Calculations on the (112̄3) face of Hf₂Ni₃Si (R3̄m) (spin-paired calculation) with DFT (r2SCAN) yield a surface formation energy of 2.14 J/m2.

Calculations on the (112̄0) face of Mo₂Te₃Se (P3m1) with r2SCAN+rVV10 yield a surface formation energy of 1.24 J/m2.

With DFT (r2SCAN), we obtain for the (001) face of ScIn₂₄Al₇N₃₂ (P1) a surface formation energy of 1.56 J/m2.

Calculations on the (221) face of TiWTc₂ (Fm3̄m) with DFT (r2SCAN) yield a surface formation energy of 3.39 J/m2.

Calculations on the (10-11) surface of Ba24Zr5ReO36 (P-3) with DFT (r2SCAN) yield a surface formation energy of 0.73 J/m2.

With DFT (r2SCAN), we obtain for the (010) face of NaTbSi₂O₆ (P1̄) a surface formation energy of 1.25 J/m2.

With r2SCAN+rVV10, we obtain for the (101̄4) face of Sc₂SnS (R3̄m) a surface formation energy of 0.72 J/m2.

Calculations on the (110) surface of ZnGeO3 (Pnma) with DFT (r2SCAN) yield a surface formation energy of 1.19 J/m2.

With DFT (r2SCAN), we obtain for the (130) face of TiOF (P4₂/m) a surface formation energy of 0.68 J/m2.

Calculations on the (110) face of YAu₃(NO₂)₄(NO₃)₁₆ (P1̄) with r2SCAN+rVV10 yield a surface formation energy of 0.24 J/m2.

With DFT (r2SCAN), we obtain for the (201) face of Fe₆AlSn (P4/mmm) a surface formation energy of 1.94 J/m2.

With DFT (r2SCAN), we obtain for the (211) face of BaAg₂GeS₄ (I4̄2m) a surface formation energy of 0.48 J/m2.